We ran HSE on ordered Bi₂S₁.₅Se₁.₅(110) surface in Pmc2₁ (7.8 Å thin film) and found that its ionization energy is 5.81 eV. When LaYS₂ in R-3m is calculated with GGA-PBEsol, the volume per atom is 22.3 Å³/atom. We ran PET-OMat-S (machine-learned potential) on a neutral Ga vacancy (site 4 of 6) in Ga6Al2N3As5 in P1 (32-atom cell, from the pure elements) and found that its formation energy is 1.85 eV. When a copper-for-rhodium substitution (Cu_Rh) in ZrRhAu in I4mm (substitution level 1/9) is calculated with SevenNet-0 (machine-learned potential), the energy of substitution is 0.83 eV. We ran PET-OMat-S (machine-learned potential) on a neutral hafnium antisite on the platinum site (Hf_Pt) (site 1 of 5) in ScHf₃Pt₁₂ in P4/mmm (32-site supercell, all Δμ = 0 relative to the elemental phases) and found that its formation energy is 0.88 eV. When LaBiO₄(001) surface in C2/c (4.1 Å thin film) is calculated with BLYP, the E_vac − E_CBM is 4.32 eV. We ran GGA-PBEsol on OsRuP₄ in P2/m (remark: without LO-TO splitting) and found that its highest-frequency Γ mode without LO–TO splitting is 524 1/cm. We ran DFT-LDA on GeSiC in Cm and found that its D(E) averaged from about 0.4 eV below to about 0.4 eV above E_F is 0.121 states/eV per atom. When Sc₄IrBi₂ in C2/c is calculated with GGA-PBEsol, the D(E) averaged from about 0.4 eV below to about 0.4 eV above E_F is 0.694 states/eV per atom. When Pt₃Ag₂ in C2/m is calculated with r²SCAN, the D(E) averaged from about 0.4 eV below to about 0.4 eV above E_F is 0.756 states/eV per atom. When an atomically thin sheet of ordered MgBr₀.₅I₁.₅ in Pm (2 monolayers) is calculated with r2SCAN+rVV10, the E_vac − E_CBM is 2.43 eV. When an atomically thin sheet of Sb₂SeTe₂ in P2/m (2 monolayers) is calculated with HSE12, the E_vac − E_CBM is 4.41 eV.